- HfSc3Ag3Te8 (space group R-3m): HSE06 calculated energy band gap 0.7 eV